Simulation summary

Nb2PtPd9 (space group P4/mmm), neutral Pd monovacancy (site 3 of 4), supercell of 24 atoms by r2SCAN meta-GGA => avg. 1NN radial relaxation around the defect (+ outward, − inward) -0.043 angstrom, maximum atomic displacement in the host lattice 0.072 angstrom
CsCO3 (space group R-3c), (11-20) surface, 11.9 Å film by DFT (PBEsol) => theoretical electronic band gap 0.00 eV
MgHfSb (space group P4/nmm) by DFT-LDA => lowest optical-branch frequency at the BZ center (negative for an imaginary mode) 94.61 cm-1
SrMg6Zn4 (space group P-6m2), neutral Zn monovacancy (9-fold site), supercell of 33 atoms by r2SCAN meta-GGA => avg. 1NN radial relaxation around the defect (+ outward, − inward) -0.026 angstrom, maximum atomic displacement in the host lattice 0.247 angstrom
MgAg2Sn (space group P4/mmm), substitutional Pb on the Sn site, sublattice concentration 1/8 by rVV10 (remark: doubtful: it includes the strain energy of another functional's geometry) => energy of substitution 0.36 eV
KTlTe2 (space group I4/mcm), substitutional Sb on the Te site, sublattice concentration 1/16 by r2SCAN+D4 => total spin moment per cell 1 μ_B, largest local spin magnetic moment μ_spin 0.437 μ_B
Pd4Cu5 (space group I4/mmm), (110)-oriented surface, thickness t = 22.6 Å by BEEF-vdW => theoretical electronic band gap 0.00 eV
TiPd3 (space group I4/mmm), neutral Pd vacancy (site 2 of 2), 32-atom cell, Pd-rich by HSE06 hybrid DFT (remark: doubtful: it includes the strain energy of another functional's geometry) => formation energy E_f 2.33 eV
Au3Sn3Bi (space group R-3), (0001)-oriented surface, thickness t = 12.1 Å by TM => DOS near EF (about ±0.2 eV) 0.555 states/eV per atom
CoAuIn3 (space group P3m1), (11-20)-oriented surface, thickness t = 9.0 Å by r2SCAN+rVV10 => DOS near EF (about ±0.2 eV) 0.513 states/eV per atom
Hf3Cu2Zn3 (space group P-62m), substitutional Ag on the Cu site, sublattice concentration 1/6 by r2SCAN meta-GGA => unit-cell parameter a 6.565 angstrom, cell length c 3.635 angstrom, mean dopant-site bond length (CN = 9) 2.761 angstrom, volumetric strain based on volume per atom 1.717 %
CdAt2 (space group R-3m) by r2SCAN+rVV10 => average volume per atom 38.6 Å³/atom
Pd3NiSe8 (space group C2/m), substitutional Cl on the Se site (site 2 of 3), sublattice concentration 1/24 by OFR2 => DOS near EF (about ±0.4 eV) 0.436 states/eV per atom
Au9CuIn2 (space group P4/mmm), substitutional Ga on the Au site (site 4 of 4), sublattice concentration 1/18 by SOGGA11 (remark: doubtful: it includes the strain energy of another functional's geometry) => energy of substitution -0.11 eV
La2IrRhP2O2 (space group P-4m2), substitutional Mo on the Rh site, sublattice concentration 1/4 by PBEsol+DMFT => largest long-lived d-shell local moment in the paramagnetic state 0.047 μ_B, largest instantaneous d-electron local moment 1.717 μ_B
Sc4PAsSb2 (space group P2/m), substitutional Te on the As site, sublattice concentration 1/4 by DFT-LDA (remark: doubtful: it includes the strain energy of another functional's geometry) => energy of substitution 0.25 eV